Calculated properties

compound & space group & system & theory & nearest-neighbor distance averaged over all atoms [Å] & thickness excluding van der Waals radii [Å] & average spacing between adjacent layers [Å] \\
\hline
Sb₂SeTe₂ & R3m, No. 160 & 2D sheet, 3 layers & PBE+D3(BJ) & 2.948 & 26.75 & 9.755 \\